Simulation summary

When a C atom (in C2H8HfInO3; bonded to 3 H and In; one of 2 alike) of the adsorbed product of the step Hf-O-H* + InMe3 → Hf-O-InMe2* + CH4 (earlier: HfCl4 binds at O-H and loses Cl as HCl, then H2O replaces the grafted group's Cl with OH, releasing HCl (three times)) on OH-terminated α-cristobalite SiO2(101) bearing 4.9 single Si–OH groups per square nanometer (coverage 0.61 per nm²) is calculated with PBEsol ΔSCF on r2SCAN+rVV10 geometries (remark: not checked against measurements; the product may have lower forms), the C 1s core-level shift relative to C bonded to 3 H and In in gas-phase InMe3 is 0.02 eV.
When a C atom (bonded to 2 H, C and S) of intact adsorbed EtSH on pristine (0001) facet of α-phase Al2O3 (coverage 0.73 per nm²) is calculated with HSE06 ΔSCF on r2SCAN+rVV10 geometries (remark: not checked against measurements), the core-level C 1s binding-energy shift (relative to C bonded to 2 H, C and S in gaseous EtSH) is -0.21 eV.
We ran PBEsol ΔSCF on r2SCAN+rVV10 geometries on a C atom (bonded to 3 H and C) of intact adsorbed BuOH on 0.25 ML O(hcp)/Ru(0001)-(2×2) (coverage 0.99 per nm²) (remark: not checked against measurements; the hole is probably overscreened in this small cell) and found that its core-level C 1s binding-energy shift (relative to C bonded to 3 H and C in gaseous BuOH, after adding the adsorbate-free surface's work function) is -0.78 eV.
We ran r2SCAN ΔSCF on r2SCAN+rVV10 geometries on a C atom (bonded to 3 H and N; one of 6 alike) of intact adsorbed ZrCp(NMe2)3 on amorphous HfO2 surface at a coverage of 6.7 OH per nm² (coverage 0.84 per nm²) (remark: not checked against measurements; one small patch, and a learned potential made the glass; a bond of the surface opens) and found that its C 1s core-level shift relative to C bonded to 3 H and N in gas-phase ZrCp(NMe2)3 is -0.93 eV, its initial-state part of the C 1s shift (relative to C bonded to 3 H and N in gaseous ZrCp(NMe2)3) is -0.16 eV and its final-state (screening) part of the C 1s shift (relative to C bonded to 3 H and N in gaseous ZrCp(NMe2)3) is -0.77 eV.